Simulation summary

[r2SCAN] ordered In0.5Ga0.5P in #156, neutral Ga_P (next to 1 Ga and 3 In), 36-atom cell, chemical potentials of the pure elements (remark: doubtful): energy of formation = 2.4 eV
[r2SCAN] ordered Sn0.25Ge0.6875Si0.0625 in #156, neutral Ge_Sn (site 1 of 4), 48-atom cell, chemical potentials of the pure elements: energy of formation = -0.2 eV
[MACE-MPA-0 (machine-learned potential)] Co3Ti7 in #186, neutral V_Ti (site 1 of 3), supercell of 40 atoms, under titanium-rich conditions: energy of formation = 1.9 eV
[HSE12] AgF4Li3Pb4Te4 in #121: calculated band gap = 1.9 eV
[r2SCAN] Cu2MgO8P2 in #1, neutral P_i, calculated in a cell of 26 atoms: maximum host-atom displacement = 1.254 Å
[r2SCAN] Cr2K2O8Pb in #166: cell parameter a = 5.693 Å, c lattice constant = 20.89 Å
[LDA] cubic calcium hexafluorozirconate (0 0 1), slab thickness = 12.8 Å: E_vac − E_CBM = 2.8 eV
[MACE-MPA-0 (machine-learned potential)] Ca2PRh3 in #166, Pd_Rh, on 1 of 12 sublattice sites: ΔE_sub = -0.2 eV